Simulation summary

crystal & system & functional & remark & total-energy difference (this phase minus rutile) [meV per formula unit] \\
\hline
anatase cell of 16 TiO$_{2}$ units with 2 Sc and 1 Mo occupying Ti positions & lowest-energy configuration found, zero stress & HSE06 on r2SCAN+rVV10 geometries & the same calculation in r2SCAN+rVV10 missed its lab check; the rutile cell can't hold a distortion that may lower it; these methods wrongly put other TiO2 phases below rutile & -86.5 \\
anatase cell of 16 TiO$_{2}$ units with 2 Y and 1 Mo occupying Ti positions & lowest-energy configuration found, zero stress & LDA & the same calculation in r2SCAN+rVV10 missed its lab check; the rutile cell is partly reconstructed; the rutile cell can't hold a distortion that may lower it; these methods wrongly put other TiO2 phases below rutile & -13.6 \\